Ag2Ba5Sn in Fmmm; DFT (PBEsol); electronic density of states near the Fermi level (within about 0.4 eV) 0.958 states/eV per atom
AlAu3Pd4 in I4/mmm, (100) slab, 8.2-Å-thick slab; DFT (PBEsol) (remark: doubtful); electronic density of states near the Fermi level (within about 0.2 eV) 0.312 states/eV per atom
BaCu5P2Pd in P4/mmm, P_Pd^0 defect, 36-atom simulation cell; DFT (PBEsol); electronic density of states near the Fermi level (within about 0.4 eV) 0.407 states/eV per atom
GeSi5 in C222, V_Si^0 defect (site 1 of 7), silicon-rich, 48 atoms/cell; DFT (PBEsol) (remark: doubtful: it relaxed to a cell whose proportions differ from the given one's by over 8%); E_form 3.36 eV
HfRuPtSi2 in I-4m2, (100) surface, 7.9 Å film; r2SCAN+rVV10+SOC; electronic density of states near the Fermi level (within about 0.2 eV) 0.544 states/eV per atom
FePtSc2 in P4/mmm; mBEEF; electronic density of states near the Fermi level (within about 0.2 eV) 0.223 states/eV per atom
Fe4Nb5Si4 in I4/m, V_Si^0 defect, relative to the pure elements, supercell of 26 atoms; r2SCAN+rVV10 (remark: doubtful: it includes the strain energy of another functional's geometry); E_form 1.64 eV
Al2SSe2 in I41md, P_S defect, 1/6 substitution; DFT (r2SCAN); cell spin magnetic moment 1 μB; highest spin magnetic moment among all atomic sites 0.464 μB
NdOs4P12 in Im-3; DFT (PBEsol); electronic density of states near the Fermi level (within about 0.4 eV) 0.689 states/eV per atom; spin polarization near EF 37.93 %; highest spin magnetic moment among all atomic sites 3.151 μB
half-Heusler ZrNiGe in F-43m; HSEsol+SOC; calculated minimum vertical band gap 1.337 eV; harmonic mean of the directional hole effective masses 0.485 m_0
Cu6PdRh in P4/mmm, Rh_Cu^0 defect (next to 8 Cu, 2 Pd and 2 Rh), relative to the pure elements, supercell of 32 atoms; hybrid DFT (HSE06) (remark: doubtful: it includes the strain energy of another functional's geometry); E_form 0.63 eV
ordered BeHg0.5Zn1.5S3 in C2, (100) slab, 16.7-Å-thick slab; DFT (r2SCAN); electron affinity χ 3.67 eV
In2Mg in C2/c, (001) slab, 6.9-Å-thick slab; DFT (PBEsol); surface energy per unit area 0.68 J/m2
AlGa2Y6 in P-62m, Al_Y^0 defect (11-fold site), relative to the pure elements, supercell of 27 atoms; PET-OMat-S (machine-learned potential); E_form 0.63 eV
FePd7 in I4/mmm, Fe_Pd^0 defect (next to 4 Fe and 8 Pd), 32-atom simulation cell; hybrid DFT (HSE06); electronic density of states near the Fermi level (within about 0.4 eV) 0.427 states/eV per atom; spin polarization near EF -47.22 %; cell spin magnetic moment 26.9 μB; highest spin magnetic moment among all atomic sites 3.807 μB
AgBr3Cl3Cs2Pb in Fmm2; DFT-LDA; average volume per atom 30.6 A^3/atom